Q: What does r²SCAN give for BeCu2SiTeSe3 (Pm) (remark: doubtful: it includes the strain energy of another functional's geometry)?
A: The total energy with respect to the P1 configuration with 67% unlike-atom pairs is 115.8 meV/atom.

Task: estimate the HSE06 result for Ba2ZrO2Se2 (I4/mmm) (on the lattice of Sr2ZrO2Se2).
Answer: theoretical direct band gap 2.360 eV, Hill shear modulus 52.17 GPa, VRH Young's modulus 134.0 GPa, single-crystal elastic constant C11 228.8 GPa, single-crystal elastic constant C12 121.9 GPa and single-crystal elastic constant C13 37.46 GPa

Task: estimate the r²SCAN result for MgY2Ni4Si3 (P-4m2) (+1.5% biaxial strain in the (110) plane).
Answer: perpendicular strain ε_⊥ along the (110) normal -1.388 %

Q: What does HSE06 give for Cd7Cu (Cmmm)?
A: The theoretical energy band gap is 0.00 eV.

Q: What does r2SCAN+SOC give for HfAl3C3Si (R3m) (remark: doubtful: it includes the strain energy of another functional's geometry)?
A: The E_form is -0.12 eV/atom.

When unstrained SrAg2Si2 (ThCr2Si2 type, I4/mmm) is measured, a = 4.38, c = 10.48 Å (X-ray diffraction) and the density is 5.94 g/cm³ (X-ray density, X-ray diffraction).
Q: What does r²SCAN give for SrAg2Si2 (I4/mmm) (+2% biaxial strain in the (001) plane)?
A: The lattice constant a is 4.477 Å, the lattice constant c is 10.30 Å, the mass density is 5.782 g cm⁻³, the nearest-neighbor distance averaged over all atoms is 2.664 Å, the shortest Ag–neighbor distance in the first coordination shell is 2.647 Å and the distance from silver to the furthest atom in its first coordination sphere is 2.647 Å.

Q: What does PBEsol+DMFT give for Ag4Co3IrTe8 (R-3m) (-1% biaxial strain in the (0001) plane)?
A: The long-time d-shell moment in the paramagnet (maximum over sites) is 0.159 Bohr magnetons, the maximum short-time (τ = 0) d-shell moment is 1.312 Bohr magnetons and the effective mass enhancement is 1.166.

Task: estimate the HSE06 result for InAl3PAs3 (Pmm2) (-0.8% uniaxial strain along [001]).
Answer: theoretical direct band gap 1.980 eV, strain energy E_s 0.349 meV/atom and uniaxial stress (+ tensile, − compressive) -0.586 GPa